We ran DFT (r2SCAN) on an In atom (bonded to 6 O; to 5 O without the defect; 3.03 Å from the defect) at interstitial H (charge +1; as a hydroxyl; nearest metals Ga at 2.5 Å, In at 2.8 Å, In at 2.9 Å, In at 3.0 Å and In at 3.0 Å) in low-density a-InGaZnO4 (ρ = 4.75 g/cm³) (remark: such values missed their lab check, which had only other elements; a learned potential made the glass; includes a lasting rearrangement of the glass) and found that its quadrupole coupling C_Q of ¹¹⁵In is 278 MHz and its field-gradient asymmetry η is 0.39.